Calculated properties

formula, symmetry, case, method, result
NaBiTi2O6, R3, -, PBEsol, lattice parameter a 5.446 Å; c 13.57 Å
ordered Sn0.5625Si0.4375, Cm, -, r2SCAN, lattice parameter a 8.604 Å; unit-cell edge length b 8.583 Å; c 12.15 Å; conventional unit cell angle β 90.19 deg
Fe, I4/mmm, "point defect Al_Fe, 1-in-32 replacement", PBE, lattice parameter a 2.426 Å; c 3.697 Å; ⟨d⟩ from the doped site to its 12 NNs 2.538 Å; atomic volume change ΔΩ/Ω0 0.941 %
dhcp Cu, -, -, PBE, lattice parameter a 2.571 Å; c 8.383 Å